First-principles data

Compound & Space group & Case & Method & Remark & Initial-state Cu 2p BE shift vs. pristine bulk (one atom, 3.6 Å from defect center) [eV] & Initial-state Cu 2p BE shift vs. pristine bulk (one atom, 4.3 Å from defect center) [eV] & Initial-state Cu 2p BE shift vs. pristine bulk (one atom, 4.4 Å from defect center) [eV] & Mean initial-state Cu 2p binding energy shift of 2 atoms at 4.7 Å from the defect centre, relative to the pristine crystal [eV] & Initial-state Cu 2p BE shift vs. pristine bulk (one atom, 5.7 Å from defect center) [eV] \\
\hline
Cu2O (copper oxide) & Pn-3m & magnesium-on-copper substitution (Mg_Cu), net charge +1 e & r²SCAN & such values missed their lab check, which had only other elements & 0.29 & 0.69 & 0.66 & 0.65 & 1.02 \\